First-principles data

When vanadium on a titanium site at an I2-type (0001) stacking fault in Ti (space group P63/mmc) is calculated with r²SCAN (remark: an electronic state is unsure; this method probably overstates the magnetism), the distance from V to its nearest atom (on the site nearest the fault plane) is 2.878 Å, the distance from V to its nearest atom (far from the fault) is 2.847 Å and the relaxation volume (far from the fault) is -2.3 Å³.
We ran r²SCAN ΔSCF on r²SCAN+rVV10 geometries on a C atom (bonded to H and 2 C; one of 3 alike) of gaseous tris(acetylacetonato)aluminium (Al(acac)3) (isolated molecule) (remark: its lab check passed, but lacked some of these elements) and found that its core-level C 1s binding energy (from the vacuum level, calibrated to one measured line) is 289.33 eV, its core-level C 1s binding-energy shift (relative to C bonded to 4 H in gaseous CH4) is -1.51 eV, its initial-state part of the C 1s shift (relative to C bonded to 4 H in gaseous CH4) is -0.02 eV and its final-state (screening) part of the C 1s shift (relative to C bonded to 4 H in gaseous CH4) is -1.49 eV.